DFT results

formula & space group & theory & result \\
\hline
Rh$_{2}$PdPt & R3m, no. 160 & r2SCAN & D$_{calc}$ 14.60 g/cm3; E$_{compound}$ − E$_{competing}$ phases 31 meV per atom; cohesion energy 5.16 eV/atom; Fermi-level density of states 1.56 per eV per atom \\
Rb$_{4}$PtBi$_{2}$ & C2/m, no. 12 & r2SCAN+rVV10 & D$_{calc}$ 5.83 g/cm3; E$_{compound}$ − E$_{competing}$ phases 36 meV per atom; cohesion energy 2.48 eV/atom \\
ScNiGa$_{5}$ & P4/mmm, no. 123 & r2SCAN & D$_{calc}$ 6.73 g/cm3; E$_{compound}$ − E$_{competing}$ phases -7 meV per atom; cohesion energy 3.73 eV/atom; Fermi-level density of states 0.34 per eV per atom \\
LaNiAl$_{2}$ & Cmcm, no. 63 & r2SCAN & D$_{calc}$ 5.26 g/cm3; E$_{compound}$ − E$_{competing}$ phases -4 meV per atom; cohesion energy 4.55 eV/atom; Fermi-level density of states 0.51 per eV per atom \\
CaThIr & Pnma, no. 62 & r2SCAN+rVV10 & D$_{calc}$ 9.73 g/cm3; E$_{compound}$ − E$_{competing}$ phases 105 meV per atom; cohesion energy 5.98 eV/atom; Fermi-level density of states 0.84 per eV per atom \\
Lu$_{3}$Ga$_{5}$O$_{12}$ garnet & - & r2SCAN & D$_{calc}$ 7.85 g/cm3; E$_{compound}$ − E$_{competing}$ phases -24 meV per atom; cohesion energy 5.85 eV/atom \\
Ca$_{2}$MgO$_{2}$Br$_{2}$ & I4/mmm, no. 139 & r2SCAN & D$_{calc}$ 3.67 g/cm3; E$_{compound}$ − E$_{competing}$ phases 66 meV per atom; cohesion energy 4.73 eV/atom \\
thallium periodate & I4$_{1}$/a, no. 88 & r2SCAN+rVV10 & D$_{calc}$ 6.17 g/cm3; E$_{compound}$ − E$_{competing}$ phases 167 meV per atom; cohesion energy 2.94 eV/atom \\
ThBe$_{2}$ & P6/mmm, no. 191 & r2SCAN & D$_{calc}$ 7.71 g/cm3; E$_{compound}$ − E$_{competing}$ phases 226 meV per atom; cohesion energy 4.41 eV/atom; Fermi-level density of states 1.17 per eV per atom \\
CsTh2ZrAs4 & R-3m & r2SCAN & D$_{calc}$ 7.01 g/cm3; cohesion energy 4.98 eV/atom; Fermi-level density of states 0.35 per eV per atom \\
LaZrGe & I4/mmm & r2SCAN & D$_{calc}$ 6.44 g/cm3; E$_{compound}$ − E$_{competing}$ phases 30 meV per atom; cohesion energy 5.25 eV/atom; Fermi-level density of states 0.59 per eV per atom \\
PbTi$_{2}$SnO$_{6}$ & P4mm, no. 99 & r2SCAN+rVV10 & D$_{calc}$ 6.64 g/cm3; E$_{compound}$ − E$_{competing}$ phases 50 meV per atom; cohesion energy 5.91 eV/atom \\